Hf3Si3N8 (No. 146) | DFT (PBEsol) | mean electron effective mass 0.97 electron masses
Sr3CaZn2N4 (No. 38) | r2SCAN meta-GGA | mean electron effective mass 0.38 electron masses